We ran RPBE at r²SCAN's lattice on N_{O}-Ga_{Al} in corundum (Al2O3) (charge state +4, C1 symmetry) and found that its mean N–O distance (defect N to 2 O neighbours) is 1.398 angstrom.